Calculated properties

## Sc5Se6S2 (R-3m)
r2SCAN+rVV10 results
ΔE_f: -1.9 eV atom⁻¹

## TiMoC2 (R-3m)
DFT (PBEsol) results
ΔE_f: -0.6 eV atom⁻¹

## Cu24Al7As (Pm-3m)
DFT (r2SCAN) results
density ρ: 7.64 g/cm³
energy relative to competing phases: 39 meV per atom
cohesive energy of the solid: 3.95 eV atom⁻¹
density of states at the Fermi level: 0.25 per eV per atom

## Ti5N4 (P-3m1), (10-13) surface
DFT (r2SCAN) results
surface energy per unit area: 1.6 J/m2

## LiScTi2N4 (C2/m)
hybrid DFT (HSE06) results
volume: 10 A^3/atom

## Ba3HgTe3 (P4/nmm)
G0W0 with spin-orbit coupling results
calculated VBM–CBM gap: 1.8 eV

## Tl2Sn2S5 (C2/c), (10-1)-oriented surface
r2SCAN+rVV10 results
surface energy per unit area: 0.4 J/m2

## NiCu2AgAuAl2 (P4/nmm), (110) surface, no spin
DFT (r2SCAN) results
workfunction: 4.7 eV

## Al2CS (P-4m2)
DFT (r2SCAN) results
compression modulus: 122 GPa

## CsInSe2 (C2/c)
r2SCAN+rVV10 results
density ρ: 4.78 g/cm³
energy relative to competing phases: -73 meV per atom
cohesive energy of the solid: 3.36 eV atom⁻¹

## PrAgSe2 (P21/c)
DFT (r2SCAN) results
density ρ: 6.76 g/cm³
energy relative to competing phases: 0 meV per atom

## Hf3N4 (hafnium(IV) nitride) (Cmcm), (023)-oriented surface
DFT (r2SCAN) results
surface energy per unit area: 1.7 J/m2

## Cd2TeS (Pna2_1)
the study of doping limits (r2SCAN, against HSE06's band edges) results
n-type dopability limit below the conduction-band minimum (CBM): -0.63 eV
p-type doping limit relative to the valence band maximum: -0.09 eV

## WN2 (tungsten dinitride) (Fd-3m), (311)-oriented surface
r2SCAN+rVV10 results
remark: may be polar
surface energy per unit area: 1.5 J/m2

## FeRh (iron rhodium) (P4/nmm)
DFT (r2SCAN) results
energy relative to competing phases: 37 meV per atom
density of states at the Fermi level: 0.60 per eV per atom

## Zn3BeSe4 (P-43m), (211)-oriented surface
DFT (r2SCAN) results
surface energy per unit area: 0.7 J/m2

## Y3Pd (Pnma), (010)-oriented surface
DFT (r2SCAN) results
workfunction: 2.9 eV

## MgPd2Al2 (P4/mbm), (201) surface
RPBE results
DFT (RPBE) adsorption energy for C*: 2.82 eV
DFT-RPBE CH3 adsorption energy: 0.64 eV
E_ads(C) − E_ads(CH3) (RPBE): 2.18 eV

## MgGeAs2 (magnesium germanium arsenide) (I-42d)
DFT (r2SCAN) results
compression modulus: 60 GPa

## LiBaCaNbO5 (P4/nmm)
hybrid DFT (HSE06) results
calculated E_g (direct): 4.46 eV
density ρ: 4.90 g/cm³
energy relative to competing phases: 82 meV per atom

## Ba4NiO6 (R-3c)
r2SCAN+rVV10 results
calculated VBM–CBM gap: 1.2 eV

## SnTaO4 (C2/c)
G0W0 with spin-orbit coupling results
calculated VBM–CBM gap: 4.0 eV

## InGaAs2 (P-42c)
hybrid DFT (HSE06) results
calculated E_g (direct): 0.78 eV
calculated E_gap with SO coupling: 0.68 eV
measured: Ga0.5In0.5As (alloy, F-43m): band gap 0.72 eV (polycrystal, 300 K, direct, n = 5e16 to 2.5e18 cm-3, photoconductivity), band gap 0.75 eV

## Er4WN4 (P4/nmm), dilute solid solution of oxygen
DFT (r2SCAN) results
N-site substitutional solution enthalpy of O: -7.41 eV
heat of solution of oxygen on the nitrogen sublattice at the solubility limit: -0.30 eV
change in supercell volume on replacing one nitrogen atom with oxygen: -2.6 Å^3